Calculations on MgZn3Te3Se (Amm2) with AK13 yield a reciprocal of the direction-averaged inverse hole effective mass of 0.433 mₑ. Calculations on Sc3Al2GaN6 (P3m1) with r2SCAN+D3(BJ) yield a reciprocal of the direction-averaged inverse hole effective mass of 3.772 mₑ. Calculations on LuScV2O8 (I-4m2) with DFT (r2SCAN) yield a reciprocal of the direction-averaged inverse hole effective mass of 5.305 mₑ, a highest Γ-point phonon frequency of the simulation cell of 940.2 cm⁻¹ and a ΔH_mix relative to ScVO4 (I41/amd) and LuVO4 (I41/amd) of 7.581 meV/atom. Calculations on BaCd2O3 (Immm) with DFT (PBEsol) (remark: doubtful) yield a reciprocal of the direction-averaged inverse hole effective mass of 0.847 mₑ. With r2SCAN+D4, we obtain for LaSeO3H (P2_1/m) (remark: doubtful) a reciprocal of the direction-averaged inverse hole effective mass of 0.777 mₑ. With DFT (r2SCAN), we obtain for SnHfO3 (R3m) a reciprocal of the direction-averaged inverse hole effective mass of 0.895 mₑ, an arithmetic mean of the Voigt and Reuss shear moduli of 59.62 GPa, a Hill-averaged Young's modulus of 156.1 GPa, a C11 of 260.8 GPa and a C12 of 128.3 GPa. With LAK, we obtain for osmium tetraphosphide (OsP4) (C222_1) a reciprocal of the direction-averaged inverse hole effective mass of 0.408 mₑ. Calculations on CsMgAgTe2 (I-4m2) with DFT (r2SCAN) yield a reciprocal of the direction-averaged inverse hole effective mass of 0.530 mₑ. Calculations on Pb3CdSnS5 (R3m) with DFT (PBEsol) (remark: doubtful: the gap is so narrow that the bands may be inverted) yield a reciprocal of the direction-averaged inverse hole effective mass of 0.203 mₑ. Calculations on SrH2PbO2Br2 (Cm) with DFT (r2SCAN) yield a reciprocal of the direction-averaged inverse hole effective mass of 1.889 mₑ. Calculations on Pb4CdSnSe6 (P-3m1) with N12 (remark: doubtful: the gap is so narrow that the bands may be inverted) yield a reciprocal of the direction-averaged inverse hole effective mass of 0.168 mₑ. With DFT (r2SCAN), we obtain for CsGaAsH (P3m1) (remark: doubtful: two programs disagree under PBEsol) a reciprocal of the direction-averaged inverse hole effective mass of 0.232 mₑ.